crystal & system & theory & remark & result \\
\hline
the reaction HCHO* → CH2* + O* on Ru(0001) & - & optB88-vdW//rev-vdW-DF2 & the same calculation in rev-vdW-DF2 missed its lab check & activation barrier from the adsorbed reactant 0.82 eV; energy of the transition state relative to the gas-phase reactant -0.54 eV \\
elementary step MoO2Cl2* → MoOCl2* + O* on O-covered Mo(110) with 10.7 preadsorbed O atoms per nm² & surface cell area 1.12 nm² & r2SCAN+rVV10//rev-vdW-DF2 & the same calculation in rev-vdW-DF2 missed its lab check on clean surfaces' barriers; the layer rearranges into a higher form than its reference, and a lower one may exist; an adsorbed state may be short-lived; it may split as it lands; the layer has a lower arrangement that the search missed; the barrier may be far too high, as the path may not begin at the reactant's lowest pose & activation barrier from the adsorbed reactant 0.90 eV \\